Calculated properties

crystal	system	theory	remark	result
a-SiO₂ (4.1 OH/nm²)	N atom (in C6H18N3Ta; bonded to 2 C and Ta; one of 3 alike) of the adsorbed product of the step O-H* + O-Ta(NMe2)4* → (O)2Ta(NMe2)3* + HNMe2 (earlier: Ta(NMe2)5 binds at O-H and loses NMe2 as HNMe2), coverage 0.69 per nm²	HSE06 ΔSCF on r2SCAN+rVV10 geometries	its lab check passed, but had no case like this; one small patch, and a learned potential made the glass; the surface is metastable, as it has a lower form; the product may have lower forms	core-level N 1s binding energy (from the vacuum level of the adsorbate-free surface, calibrated to one measured line) 403.78 eV
bare, distorted (100) surface of cubic TaN	surface N atom (bonded to 5 Ta, and to Zr of the adsorbate; 0.6 Å below the adsorbate-free surface's top heavy atom) beside intact adsorbed ZrCl4, coverage 0.65 per nm²	PBEsol ΔSCF on r2SCAN+rVV10 geometries	its lab check passed, but had no case like this; the thin slab distorts; the surface is metastable, as it has a lower form; the slab is probably too thin, so it may be 0.4 eV off	core-level N 1s binding energy (from the Fermi level, calibrated to one measured line) 398.33 eV; core-level N 1s binding-energy shift (relative to the substrate's own line) -0.30 eV